Calculated properties

## Cu4 In2 Sc1 Ti1 (space group P4/mmm, tetragonal)
LDA results
density of states within about 0.4 eV of the Fermi level: 0.650 states/eV per atom

## Re1 Se7 Te1 W3 (space group Pm, monoclinic)
HSE06+D3(BJ) results
density of states within about 0.4 eV of the Fermi level: 0.174 states/eV per atom

## Ge2 Nb9 Pd25 (space group Immm, orthorhombic), intermediate pair configuration
PBEsol results
density of states within about 0.4 eV of the Fermi level: 0.514 states/eV per atom
interaction energy of the pair (negative for attraction): 0.107 eV

## Sn4SiGe5 (space group Cm), neutral Ge vacancy (site 4 of 5), 30-atom cell
r²SCAN results
density of states within about 0.4 eV of the Fermi level: 0.183 states/eV per atom

## Pd3 Se1 Te3 (space group Cm, monoclinic)
rVV10 results
density of states within about 0.4 eV of the Fermi level: 0.483 states/eV per atom
energy of mixing from Pd3Te4 and Pd3Se4 in the R-3m structure: 4.291 meV/atom

## Au2Cu13 (space group P-1), Ag substituting for Au, 1 in 4
r²SCAN results
density of states within about 0.4 eV of the Fermi level: 0.283 states/eV per atom

## C1 N4 Sc5 (space group I4/m, tetragonal), neutral N vacancy, 30-atom simulation cell
r²SCAN results
remark: doubtful: the average over energy may be far from the value at the Fermi level itself, and can even change the other way
density of states within about 0.4 eV of the Fermi level: 0.128 states/eV per atom

## Al5 Ru6 W1 (space group Cmmm, orthorhombic)
r2SCAN+SOC results
density of states within about 0.4 eV of the Fermi level: 0.491 states/eV per atom

## Pt3Al (space group P4/mbm), Na substituting for Pt (site 3 of 3), 1 in 24
PBEsol results
density of states within about 0.4 eV of the Fermi level: 0.488 states/eV per atom

## Ca1 Mg8 Rh4 (space group C2/m, monoclinic), neutral interstitial B, 26-atom simulation cell
HSE06 results
density of states within about 0.4 eV of the Fermi level: 0.327 states/eV per atom

## As2 Ga1 In3 N2 (space group Cmm2, orthorhombic), neutral N vacancy, 32-atom simulation cell
LDA results
density of states within about 0.4 eV of the Fermi level: 0.191 states/eV per atom

## C6 Nb2 Ta3 V1 (space group C2/m, monoclinic), neutral Nb vacancy, 36-atom simulation cell
r2SCAN+SOC results
density of states within about 0.4 eV of the Fermi level: 0.331 states/eV per atom

## Ni1 Rh2 Ti1 (space group P4/mmm, tetragonal), Pd incorporated on the Ni sublattice, 1-in-8 replacement
HSE06 results
density of states within about 0.4 eV of the Fermi level: 0.602 states/eV per atom

## Ge2 Sn1 Zr5 (space group Fmmm, orthorhombic)
r²SCAN results
density of states within about 0.4 eV of the Fermi level: 0.904 states/eV per atom

## F6 H1 Hg1 Li2 (space group C2/m, monoclinic), neutral interstitial Li, 30-atom simulation cell
PBEsol results
density of states within about 0.4 eV of the Fermi level: 0.207 states/eV per atom

## O12 W4 Zr1 (space group I4/mmm, tetragonal), Ta incorporated on the W sublattice, 1-in-8 replacement
vdW-DF2 results
density of states within about 0.4 eV of the Fermi level: 0.314 states/eV per atom

## Y4InGa3Al8 (space group I4/mmm)
HSEsol results
density of states within about 0.4 eV of the Fermi level: 0.283 states/eV per atom
energy of mixing from YGaAl2 and YInAl2 in the P4/mmm structure: 3.030 meV/atom

## Ti4P3 (space group I-43d), As substituting for P, 1 in 12
PBEsol results
density of states within about 0.4 eV of the Fermi level: 0.693 states/eV per atom

## Nb2 S7 Se1 Sn2 (space group P3m1, trigonal)
rVV10 results
density of states within about 0.4 eV of the Fermi level: 0.375 states/eV per atom

## C5 Hf1 Ti4 (space group R3̄m, rhombohedral), Zr incorporated on the Hf sublattice, 1-in-4 replacement
r²SCAN results
density of states within about 0.4 eV of the Fermi level: 0.140 states/eV per atom

## Ba3 Cu1 Pd3 (space group C2/m, monoclinic)
r²SCAN results
density of states within about 0.4 eV of the Fermi level: 0.361 states/eV per atom

## Mn3As (space group P21/m)
r2SCAN+rVV10 results
remark: doubtful: the run may have ended in a false, metastable or unconverged electronic or spin state
density of states within about 0.4 eV of the Fermi level: 0.541 states/eV per atom
spin polarisation near the Fermi level: -37.13 %

## Sc6 Se1 Si2 Te3 (space group P1̄, triclinic)
r²SCAN results
density of states within about 0.4 eV of the Fermi level: 0.365 states/eV per atom

## Hf2Pd9Bi (space group P4/mmm), neutral Hf-on-Pd antisite (site 2 of 4), 24-atom cell
r2SCAN+SOC results
density of states within about 0.4 eV of the Fermi level: 0.581 states/eV per atom